Ru(EtCp)2 adsorbed on bare NiSi(010), in the setting Pnma, whose b is the shortest axis, coverage 0.44 × 10¹⁴ cm⁻², molecular state
functional: r2SCAN+rVV10
remark: the thin slab distorts; the surface is metastable, as it has a lower form
slab deformation energy: 0.04 eV
adsorbate distortion energy: 0.32 eV
interaction energy between the deformed adsorbate and the deformed surface: -1.57 eV
nonlocal dispersion component of E_ads: -0.76 eV

the gas-phase dissociation Ga(vinyl)⁺ → Ga + C2H3⁺
functional: ωB97M-V//ωB97X-D3(BJ)
remark: not checked against measurements
energy change on dissociation at 0 K: 3.60 eV